Sr2Zr7O16 (R-3), temperature: 300, mass of: Sr, mass: 137.3 / Boltzmann equation in r2SCAN, with Sr's mass set to 137.3 / orientation-averaged phonon thermal conductivity at 300 K from the Boltzmann transport equation using r²SCAN and a modified mass for one element: 4.91 W/m-K / lattice thermal conductivity along the most conductive direction at 300 K (BTE, r2SCAN, atomic mass of one element changed): 5.40 W/m-K / lattice thermal conductivity along the least conductive direction at 300 K (BTE, r2SCAN, one element's atomic mass modified): 4.67 W/m-K / r2SCAN-BTE phonon thermal conductivity anisotropy factor (highest/lowest direction) at 300 K after changing the atomic mass of one element: 1.16 / κ_lat (avg., isotopically pure, 300 K, r2SCAN-BTE, mass of one element modified): 4.93 W/m-K / mean fractional linewidth ⟨Γ/ω⟩ at T = 300 K from the phonon BTE (r2SCAN, one element assigned a different mass): 2.41 %
trirutile ZnSb₂O₆, temperature: 300, mass of: Sb, mass: 180.9 / Boltzmann equation in r2SCAN, with Sb's mass set to 180.9 / orientation-averaged phonon thermal conductivity at 300 K from the Boltzmann transport equation using r²SCAN and a modified mass for one element: 18.90 W/m-K / lattice thermal conductivity along the most conductive direction at 300 K (BTE, r2SCAN, atomic mass of one element changed): 19.85 W/m-K / lattice thermal conductivity along the least conductive direction at 300 K (BTE, r2SCAN, one element's atomic mass modified): 18.42 W/m-K / r2SCAN-BTE phonon thermal conductivity anisotropy factor (highest/lowest direction) at 300 K after changing the atomic mass of one element: 1.08 / κ_lat (avg., isotopically pure, 300 K, r2SCAN-BTE, mass of one element modified): 19.24 W/m-K / mean fractional linewidth ⟨Γ/ω⟩ at T = 300 K from the phonon BTE (r2SCAN, one element assigned a different mass): 1.02 %
In₃AgP₂Te₂ (P4̄m2), temperature: 300, mass of: Te, mass: 32.1 / Boltzmann equation in r2SCAN, with Te's mass set to 32.1 / orientation-averaged phonon thermal conductivity at 300 K from the Boltzmann transport equation using r²SCAN and a modified mass for one element: 3.67 W/m-K / lattice thermal conductivity along the most conductive direction at 300 K (BTE, r2SCAN, atomic mass of one element changed): 4.45 W/m-K / lattice thermal conductivity along the least conductive direction at 300 K (BTE, r2SCAN, one element's atomic mass modified): 2.11 W/m-K / r2SCAN-BTE phonon thermal conductivity anisotropy factor (highest/lowest direction) at 300 K after changing the atomic mass of one element: 2.11 / κ_lat (avg., isotopically pure, 300 K, r2SCAN-BTE, mass of one element modified): 3.68 W/m-K / mean fractional linewidth ⟨Γ/ω⟩ at T = 300 K from the phonon BTE (r2SCAN, one element assigned a different mass): 1.35 %
InSiSe₃ (P3̄1m), temperature: 300, mass of: Se, mass: 127.6 / Boltzmann equation in r2SCAN+rVV10, with Se's mass set to 127.6 / orientation-averaged phonon thermal conductivity at 300 K from the Boltzmann transport equation using r²SCAN and a modified mass for one element: 3.41 W/m-K / lattice thermal conductivity along the most conductive direction at 300 K (BTE, r2SCAN, atomic mass of one element changed): 4.47 W/m-K / lattice thermal conductivity along the least conductive direction at 300 K (BTE, r2SCAN, one element's atomic mass modified): 1.29 W/m-K / r2SCAN-BTE phonon thermal conductivity anisotropy factor (highest/lowest direction) at 300 K after changing the atomic mass of one element: 3.48 / κ_lat (avg., isotopically pure, 300 K, r2SCAN-BTE, mass of one element modified): 3.46 W/m-K / mean fractional linewidth ⟨Γ/ω⟩ at T = 300 K from the phonon BTE (r2SCAN, one element assigned a different mass): 1.68 %